Crystal	Symmetry	Case	Method	Lowest E_f(La_Nd + Nd_La) [eV]
LaNd2TaO7	No. 63	elements: La and Nd	HSE	0.13